First-principles data

1. crystalline Ir₃W/a-Al₂O₃ gate stack, interfacial oxygen 7 nm⁻²: r2SCAN (remark: a learned potential made the glass; this method failed its lab check) effective work function (EWF) 6.316 eV
2. Sc₃Mo/a-SiO₂ gate stack: r2SCAN (remark: a learned potential made the glass) effective work function (EWF) 3.258 eV, work function of the metal surface exposed by separating the interface 2.979 eV, unrelaxed work of separation 3.384 J m-2